With r²SCAN, we obtain for orthorhombic Ag5Ca6Ge in Cmmm a Fermi-level density of states of 0.53 per eV per atom.
With r2SCAN+rVV10, we obtain for BaAu2BiAs in P21/m a mean interband ε″ (800–2500 nm) of 19.